Calculated properties

1. Ta₂Si (ditantalum silicide) (I4/mcm), freestanding nanowire (growth direction [100], diameter 0.63 nm), 12 atoms per repeat, as Ta8Si4, 300 K, current along the wire: RPBE on rescaled r²SCAN geometries (remark: not checked against measurements; very sensitive to the Fermi level) Sharvin conductance 1.32 G₀, ballistic electrical conductance divided by cross-section area 0.321 ×10¹⁵ S/m², specific ballistic conductance (G/A) divided by its bulk value 0.800, conductivity ratio σ/σ_bulk assuming equal, constant relaxation times 0.741, relative contribution of the majority spin channel to the total ballistic conductance 58 %